{"formula": "orthorhombic MgTi4N2", "sg": "Cmcm, orthorhombic", "case": "(010) surface", "xc": "DFT-r2SCAN", "surface energy per unit area [J m-2]": 1.74}
{"formula": "trigonal Cs2PdC2", "sg": "P-3m1, trigonal", "case": "(10-10) surface", "xc": "DFT-r2SCAN", "surface energy per unit area [J m-2]": 0.21}
{"formula": "Ag2ZrF7", "sg": "C2/c", "case": "(010) surface", "xc": "r²SCAN+rVV10", "remark": "may be polar", "surface energy per unit area [J m-2]": 0.56}
{"formula": "trigonal SrZrTeO6", "sg": "P312, trigonal", "case": "(0001) surface", "xc": "DFT-r2SCAN", "surface energy per unit area [J m-2]": 0.78}
{"formula": "triclinic Li4BiFeTe2O12", "sg": "P1, triclinic", "case": "(011) surface", "xc": "DFT-r2SCAN", "remark": "may be polar", "surface energy per unit area [J m-2]": 0.99}
{"formula": "Co5Si2B", "sg": "I4/mcm", "case": "(321) surface", "xc": "DFT-r2SCAN", "surface energy per unit area [J m-2]": 2.15}
{"formula": "orthorhombic WReCoB2", "sg": "Imm2, orthorhombic", "case": "(110) surface, without spin polarization", "xc": "DFT-r2SCAN", "surface energy per unit area [J m-2]": 3.22}
{"formula": "orthorhombic ordered In0.5Al0.5N", "sg": "Pna21, orthorhombic", "case": "(210) surface", "xc": "DFT-r2SCAN", "surface energy per unit area [J m-2]": 1.90}
{"formula": "ScMg2Zn", "sg": "I4/mmm", "case": "(116) surface", "xc": "DFT-r2SCAN", "surface energy per unit area [J m-2]": 1.19}
{"formula": "rhombohedral Bi2CuFeO6", "sg": "R3, rhombohedral", "case": "(02-21) surface", "xc": "r²SCAN+U", "surface energy per unit area [J m-2]": 0.94}
{"formula": "LaIrGe2", "sg": "Cmcm", "case": "(001) surface", "xc": "DFT-r2SCAN", "surface energy per unit area [J m-2]": 1.14}
{"formula": "Sn3Se3S", "sg": "P21/m", "case": "(101) surface", "xc": "r²SCAN+rVV10", "surface energy per unit area [J m-2]": 0.25}